Compound, Space group, Functional, Remark, Average electron effective mass [m0]
NaCuS, P4/nmm, LDA, doubtful: the gap is so narrow that the bands may be inverted, 0.09